DFT results

[CHGNet 0.3.0 (machine-learned potential)] MnRu2Sn (space group R-3m, No. 166), on the lattice of MnRu2Ga: highest Γ-point phonon frequency of the simulation cell = 248.3 cm^-1
[HSE06 hybrid DFT] BrI2InSn (space group Cm, No. 8): highest Γ-point phonon frequency of the simulation cell = 166.2 cm^-1, InSnI3–InSnBr3 mixing energy (C2/m endmembers as reference) = 3.366 meV per atom
[r2SCAN meta-GGA] Cd6S5Te (space group P1, No. 1): highest Γ-point phonon frequency of the simulation cell = 310.4 cm^-1, CdTe–CdS mixing energy (P3121 endmembers as reference) = 27.16 meV per atom
[DFT (PBEsol)] O8Sn3Ti (space group C222, No. 21): highest Γ-point phonon frequency of the simulation cell = 757.7 cm^-1, TiO2–SnO2 mixing energy (I41/amd endmembers as reference) = 16.84 meV per atom
[vdW-DF2] Mg2HgZnTe4 (space group I-42m): highest Γ-point phonon frequency of the simulation cell = 235.5 cm^-1
[HSE06 hybrid DFT] PbSe2Te2Zn3 (space group Cmm2, No. 35): highest Γ-point phonon frequency of the simulation cell = 202.4 cm^-1
[HSE12] CaCs2S2 (space group Ibam, No. 72): highest Γ-point phonon frequency of the simulation cell = 305.9 cm^-1
[r2SCAN meta-GGA] TiSnTeSSe2 (space group P1): highest Γ-point phonon frequency of the simulation cell = 416.4 cm^-1, TiSnS2Se2–TiSnTe2Se2 mixing energy (C2 endmembers as reference) = 2.735 meV per atom
[PET-OMat-S (machine-learned potential)] Y2Co3Al (space group R-3m): highest Γ-point phonon frequency of the simulation cell = 356.4 cm^-1
[r²SCAN+rVV10] Ag2WS4 (space group I-42m): highest Γ-point phonon frequency of the simulation cell = 452.1 cm^-1
[r2SCAN meta-GGA] CdHg2ZnTe2S2 (space group Cm): highest Γ-point phonon frequency of the simulation cell = 274.6 cm^-1, CdHg2ZnTe4–CdHg2ZnS4 mixing energy (Cm endmembers as reference) = 52.48 meV per atom
[r²SCAN+D3(BJ)-ATM] lithium niobate-type GeO3Zn: highest Γ-point phonon frequency of the simulation cell = 758.2 cm^-1
[DFT (PBEsol)] CaIn2Zn3 (space group P4/mmm, No. 123): highest Γ-point phonon frequency of the simulation cell = 186.2 cm^-1
[MACE-MPA-0+D3(BJ) (machine-learned potential)] Al4CS2O2 (space group Cmc21): highest Γ-point phonon frequency of the simulation cell = 812.1 cm^-1
[DFT (PBEsol)] In3GaP4 (space group Amm2): highest Γ-point phonon frequency of the simulation cell = 356.6 cm^-1, GaP–InP mixing energy (P42/mnm endmembers as reference) = 19.07 meV per atom
[MACE-MPA-0 (machine-learned potential)] Li2NaS6Se3 (space group Imm2, No. 44) (remark: doubtful: it relaxed to a cell whose proportions differ from the given one's by over 8%): highest Γ-point phonon frequency of the simulation cell = 367.2 cm^-1, NaLi2Se9–NaLi2S9 mixing energy (Imm2 endmembers as reference) = 13.64 meV per atom
[r²SCAN+D3(BJ)] As3PTe6 (space group Cm, No. 8): highest Γ-point phonon frequency of the simulation cell = 289.9 cm^-1, As2Te3–P2Te3 mixing energy (C2/m endmembers as reference) = 5.202 meV per atom
[r2SCAN meta-GGA] BaMg2Se3 (space group Immm): highest Γ-point phonon frequency of the simulation cell = 289.6 cm^-1
[r²SCAN+D3(BJ)] At2La2SSe (space group Cm, No. 8): highest Γ-point phonon frequency of the simulation cell = 248.7 cm^-1, LaSAt–LaSeAt mixing energy (R-3m endmembers as reference) = 11.59 meV per atom
[PET-OMat-S (machine-learned potential)] CaRh3SrZn (space group R3m, No. 160): highest Γ-point phonon frequency of the simulation cell = 222.8 cm^-1, Sr2Rh3Zn–Ca2Rh3Zn mixing energy (R-3m endmembers as reference) = 7.549 meV per atom
[r2SCAN meta-GGA] CdCu2S2SeSiTe (space group P1, No. 1): highest Γ-point phonon frequency of the simulation cell = 473.3 cm^-1, Cu2CdSiS2Se2–Cu2CdSiS2Te2 mixing energy (C2 endmembers as reference) = 6.495 meV per atom
[r2SCAN meta-GGA] PbSe3Sn3Te (space group Amm2, No. 38) (remark: doubtful: the cells may differ in a second way, such as a distortion that only some of them made, so their differences needn't come from the stated change): highest Γ-point phonon frequency of the simulation cell = 155.5 cm^-1, PbSn3Te4–PbSn3Se4 mixing energy (Cmmm endmembers as reference) = 6.101 meV per atom
[r2SCAN meta-GGA] LaS2 (space group Immm, No. 71): highest Γ-point phonon frequency of the simulation cell = 501.2 cm^-1
[DFT (PBEsol)] BiIn2Sb (space group P-4m2, No. 115): highest Γ-point phonon frequency of the simulation cell = 164.9 cm^-1, InSb–InBi mixing energy (F-43m endmembers as reference) = 4.797 meV per atom
[r2SCAN meta-GGA] Cu2ZnGeSe2STe (space group P1): highest Γ-point phonon frequency of the simulation cell = 315.9 cm^-1, Cu2ZnGeS3Te–Cu2ZnGeSe3Te mixing energy (Cm endmembers as reference) = 3.543 meV per atom
[r2SCAN meta-GGA] Mn3S2Te2Zn (space group Pm, No. 6), +1.2% shear strain between [001] and [010] (remark: doubtful: the differences between the cells may be largely numerical noise or rounding): highest Γ-point phonon frequency of the simulation cell = 314.6 cm^-1
[DFT (PBEsol)] CaN6 (space group P21/m, No. 11): highest Γ-point phonon frequency of the simulation cell = 2241 cm^-1
[HSE06 hybrid DFT] Al3InS6 (space group Cm, No. 8): highest Γ-point phonon frequency of the simulation cell = 524.3 cm^-1, In2S3–Al2S3 mixing energy (I41md endmembers as reference) = -1.383 meV per atom
[AM05] CdCs2F6Zn (space group Fm-3m, No. 225): highest Γ-point phonon frequency of the simulation cell = 416.9 cm^-1
[PBEsol+D4] MgCdS2 (space group P-4m2): highest Γ-point phonon frequency of the simulation cell = 350.5 cm^-1, MgS–CdS mixing energy (F-43m endmembers as reference) = 0.722 meV per atom
[rVV10] P3Si2Sn (space group P1, No. 1) (remark: doubtful: it relaxed to a cell whose proportions differ from the given one's by over 8%): highest Γ-point phonon frequency of the simulation cell = 486.0 cm^-1, SiP–SnP mixing energy (R3m endmembers as reference) = 25.50 meV per atom
[r2SCAN meta-GGA] SrPbBr2Cl2 (space group P-4m2): highest Γ-point phonon frequency of the simulation cell = 165.6 cm^-1